Calculated properties

| crystal | symmetry | case | theory | result |
|---|---|---|---|---|
| BaAgSb | - | (100) film, about 7 Å thick (on the ordered crystal's own axes) | MS-B86bl | work function 3.08 eV |
| (100) tetragonal MoRh2Cu surface | I4/mmm | thickness t = 7.7 Å | BEEF-vdW | density of states within about 0.2 eV of the Fermi level 1.133 states/eV per atom |
| orthorhombic MgVGaO4 | Imma | neutral magnesium monovacancy, supercell size: 28 atoms | r²SCAN | density of states within about 0.4 eV of the Fermi level 0.203 states/eV per atom; spin polarisation near the Fermi level 99.98 %; net spin moment of the cell 6 μB; largest spin moment on one atom 1.213 μB |
| orthorhombic Y3AsS2 | Immm | - | HSE06 | calculated band gap 0.00 eV |